CsCl-type MgTl; r²SCAN; reflectance contrast between polarisations at 633 nm 0 points; avg. imaginary dielectric constant from band-to-band transitions (800–2500 nm) 24.4; average C_abs/V of a small sphere in water (λ = 700–1350 nm) 0.5 μm² per μm³; average C_abs/V of a small sphere in water (λ = 400–700 nm) 12.3 μm² per μm³
CuZnSe2 (P-4m2, #115); r²SCAN; reflectance contrast between polarisations at 633 nm 11 points; avg. imaginary dielectric constant from band-to-band transitions (800–2500 nm) 18.0; average C_abs/V of a small sphere in water (λ = 700–1350 nm) 29.6 μm² per μm³; average C_abs/V of a small sphere in water (λ = 400–700 nm) 9.5 μm² per μm³
Li3CuS8 (P2_1/c, #14), wavelength: 633, thickness: 10; r²SCAN; reflectance contrast between polarisations at 633 nm 38 points; average C_abs/V of a small sphere in water (λ = 400–700 nm) 14.3 μm² per μm³; average C_abs/V of a small sphere in water (λ = 700–1350 nm) 27.5 μm² per μm³; avg. imaginary dielectric constant from band-to-band transitions (800–2500 nm) 12.8
Na2Li4GeSbS2 (I-4m2, #119); r²SCAN; reflectance contrast between polarisations at 633 nm 55 points
Rb12Ag3O5 (P321); r²SCAN+rVV10; reflectance contrast between polarisations at 633 nm 8 points
Li13Mg3Pd5Ge5Te3 (R3m); r²SCAN+rVV10; reflectance contrast between polarisations at 633 nm 12 points; color coordinate difference a* − b* 50
cubic perovskite SrVO3; r²SCAN; reflectance contrast between polarisations at 633 nm 0 points; avg. imaginary dielectric constant from band-to-band transitions (800–2500 nm) 0.1; average C_abs/V of a small sphere in water (λ = 700–1350 nm) 21.7 μm² per μm³; average C_abs/V of a small sphere in water (λ = 400–700 nm) 3.0 μm² per μm³
LiSc3S4 (R-3m, #166); r²SCAN+rVV10; reflectance contrast between polarisations at 633 nm 46 points